DFT results

Compound & Space group & System & Method & Remark & Result \\
\hline
Sc$_{3}$NiIr$_{2}$ & Cmmm, No. 65 & Mössbauer signal from 193Ir nuclei & r2SCAN & - & QS(Ir) -1.17 mm/s; main component V$_{zz}$ of the EFG tensor at Ir -7.55 ×10²¹ V/m²; quadrupole asymmetry parameter for iridium 0.20 \\
BiTeBr on Sb2Te3 & - & - & r²SCAN+rVV10 with HSE06 band edges & unreliable, as it has next to no gap & electron barrier from Sb$_{2}$Te$_{3}$ into BiTeBr -1.129 eV \\
FePt & I4$_{1}$/amd, No. 141 & - & r²SCAN + spin-orbit coupling & - & orbital moment μ$_{L}$ of Fe for spins parallel to the c axis 0.070 μ_B; orbital moment μ$_{L}$ of Pt for spins parallel to the c axis 0.107 μ_B; orbital moment per Fe atom (M ∥ a) 0.089 μ_B; orbital moment per Pt atom (M ∥ a) 0.100 μ_B \\
SrMoSiO$_{5}$ & C2/c, No. 15 & - & r²SCAN+U shifted to the HSE06 gap & - & linear absorption coefficient (direct transitions, 589 nm) 11 per μm \\
Fe3IrSi4 & R3 & - & r2SCAN & - & main component V$_{zz}$ of the EFG tensor at Ir 8.07 ×10²¹ V/m²; quadrupole asymmetry parameter for iridium 0.11; absolute value of eQV_zz/h at the iridium nucleus 159 MHz; highest ν$_{NQR}$(Ir) 79.7 MHz \\
Ru0.5Co0.5Si & P213 & random alloy & r2SCAN & - & mean absolute spin magnetic moment within Ru atomic spheres 0.13 μ_B; mean absolute spin magnetic moment within Co atomic spheres 0.85 μ_B \\
ZrCr3Ge2 & P63/mmc & - & r²SCAN + spin-orbit coupling & - & MAE density 0.34 MJ/m³; magneto-crystalline anisotropy energy E$_{MCA}$ 0.066 meV per magnetic atom; anisotropy field B$_{a}$ 3.4 T; hardness parameter κ 2.63; theoretical maximum energy product 12 kJ/m³ \\
Na2Hg(CO3)2 & R-3 & - & r2SCAN & - & main component V$_{zz}$ of the EFG tensor at Hg -7.11 ×10²¹ V/m²; quadrupole asymmetry parameter for mercury 0.00 \\
CuInCr4S8 & R3m & - & r²SCAN + spin-orbit coupling & - & MAE density -0.0093 MJ/m³; magneto-crystalline anisotropy energy E$_{MCA}$ -0.0037 meV per magnetic atom \\
Co(10$\bar{1}$0) contact to ML Bi$_{2}$Se$_{3}$ & - & - & r²SCAN+rVV10 with HSE06 band edges & the sheet didn't stay whole; this method failed a lab check: a barrier's change between two contacts, against spectra & Φ$_{Bn}$ -0.632 eV \\
La$_{3}$Co$_{2}$Sn$_{7}$ & Cmmm, No. 65 & - & r²SCAN + spin-orbit coupling & - & orbital magnetic moment of cobalt with spins along the b axis 0.071 μ_B \\
Mg$_{2}$SiO$_{4}$ & P$\bar{3}$m1, No. 164 & $\mathrm{Si_{Mg}}$, site 3f at 0.5 0 0.5, in the growth that favours it most & r²SCAN with HSE06 band edges & - & defect formation energy ΔH$_{D}$,q (q = +2, E$_{F}$ = E$_{V}$) -5.48 eV; defect formation energy ΔH$_{D}$,q (q = 0, E$_{F}$ = E$_{V}$) 5.27 eV \\
BaMg$_{2}$Pt$_{3}$ & P6/mmm, No. 191 & - & r2SCAN & - & main component V$_{zz}$ of the EFG tensor at Ba 0.71 ×10²¹ V/m²; absolute value of eQV_zz/h at the barium nucleus 4.02 MHz; highest ν$_{NQR}$(Ba) 2.01 MHz \\
Mn$_{2}$GaC & R$\bar{3}$m, No. 166 & - & r2SCAN & - & magnon velocity (minimum) 25 km/s \\
V$_{2}$IrPt$_{8}$ & C2/m, No. 12 & Mössbauer signal from 193Ir nuclei & r2SCAN & - & QS(Ir) 0.53 mm/s; main component V$_{zz}$ of the EFG tensor at Ir 3.44 ×10²¹ V/m²; quadrupole asymmetry parameter for iridium 0.14 \\
In$_{2}$AsP(001) with an Yb$_{3}$Si$_{5}$ overlayer & - & - & r2SCAN & - & interface energy 0.10 J/m2 \\
K$_{3}$Cr$_{2}$NpS$_{6}$ & C2/m, No. 12 & - & r2SCAN & - & magnetic moment per atom 0.83 μ_B/atom \\
BiF$_{5}$ & I4/m, No. 87 & hole-type charge carriers & HSE06 + spin-orbit coupling & The holes are so heavy that they may hop rather than move in bands, which the calculation assumes & Seebeck coefficient at 900 K and a carrier concentration of 1e+18 cm⁻³ 916 μV/K; Seebeck coefficient at 900 K and a carrier concentration of 1e+19 cm⁻³ 718 μV/K; Seebeck coefficient at 900 K and a carrier concentration of 1e+20 cm⁻³ 520 μV/K; Seebeck coefficient at 900 K and a carrier concentration of 1e+21 cm⁻³ 321 μV/K \\
RuBi$_{4}$I$_{2}$ & I4/m, No. 87 & - & r²SCAN + spin-orbit coupling & The undoped crystal's own electrons and holes change the coefficient by 10 μV/K or more up to 10¹⁹ per cm³ at 600 K and up to 10²⁰ at 900 K, and the second set's often at heavier doping and lower temperature too. Those values, of which some even have their sign reversed, hang on the gap, and on giving electrons and holes the same relaxation time. r2SCAN usually makes a gap too narrow. HSE06 gives these bands a gap of 0.83 eV & undoped thermopower S at 300 K with relaxation time inversely proportional to the DOS -985 μV/K \\
TaNi$_{2}$Au & I$\bar{4}$m2, No. 119 & Mössbauer signal from 197Au nuclei & r2SCAN & - & QS(Au) -0.93 mm/s; main component V$_{zz}$ of the EFG tensor at Au -8.74 ×10²¹ V/m²; quadrupole asymmetry parameter for gold 0.00 \\
SnI$_{2}$O$_{6}$F$_{2}$ & P2$_{1}$, No. 4 & - & r²SCAN+rVV10 and r²SCAN & - & electron polaron effective mass 2.9 m_e \\
YVO$_{4}$ & Cmcm, No. 63 & $\mathrm{Si_{V}}$, in the growth that favours it most & r²SCAN with HSE06 band edges & further charges may be stable & formation energy with the Fermi level at midgap 1.21 eV \\
AuOCl & R$\bar{3}$, No. 148 & Mössbauer signal from 197Au nuclei & r2SCAN & - & QS(Au) 0.75 mm/s; main component V$_{zz}$ of the EFG tensor at Au 6.91 ×10²¹ V/m²; quadrupole asymmetry parameter for gold 0.42 \\
LaFe2In & Pmma & - & r²SCAN + spin-orbit coupling & - & MAE density 0.91 MJ/m³; magneto-crystalline anisotropy energy E$_{MCA}$ 0.24 meV per magnetic atom; anisotropy field B$_{a}$ 3.7 T; hardness parameter κ 1.73; theoretical maximum energy product 76 kJ/m³ \\
K2NiBr2Cl2 & Fmmm & - & r²SCAN+U+rVV10 & - & absolute value of eQV_zz/h at the nickel nucleus 80.1 MHz; highest ν$_{NQR}$(Ni) 40.2 MHz; main component V$_{zz}$ of the EFG tensor at Br 21.7 ×10²¹ V/m²; quadrupole asymmetry parameter for bromine 0.25; absolute value of eQV_zz/h at the bromine nucleus 162 MHz; highest ν$_{NQR}$(Br) 81.7 MHz \\
Y3Fe2 & P4/mbm & - & r²SCAN + spin-orbit coupling & - & orbital moment μ$_{L}$ of Fe for spins parallel to the c axis 0.057 μ_B; orbital moment per Fe atom (M ∥ a) 0.056 μ_B \\
Sr2InNbO6 & P21/c & In vacancy & HSE06 & - & (+/3+) CTL above the VBM 1.20 eV; (0/+) CTL above the VBM 1.47 eV; (0/+) CTL below the CBM 3.81 eV \\
KCuS & Pnma, No. 62 & - & r²SCAN + spin-orbit coupling & - & conductivity-to-relaxation-time ratio (undoped, a direction, 900 K) 2.2e-05 ×10¹⁸ per Ω m s; undoped electrical conductivity over relaxation time along the b axis at 900 K 0.00026 ×10¹⁸ per Ω m s; σ$_{c}$/τ (undoped, 900 K) 3.5e-05 ×10¹⁸ per Ω m s \\
C$_{18}$H$_{12}$N$_{2}$O$_{2}$ & P$\bar{1}$, No. 2 & - & r²SCAN+rVV10 shifted to the HSE06 gap & - & linear absorption coefficient (direct transitions, 589 nm) 13 per μm \\
dolomite (CaMg(CO$_{3}$)$_{2}$) & - & $\mathrm{Ca_{Mg}}$, in the growth that favours it most & r²SCAN with HSE06 band edges & further charges may be stable & defect formation energy ΔH$_{D}$,q (q = 0, E$_{F}$ = E$_{V}$) 0.37 eV \\
Fe3Al & Fm-3m & - & r2SCAN & - & colour parameter a* -2; CIE 1976 b* coordinate 7; C* value in CIELAB color space 7 \\
SrCaTi$_{2}$O$_{6}$ & Pmc2$_{1}$, No. 26 & - & r2SCAN & - & electron polaron effective mass 1.9 m_e \\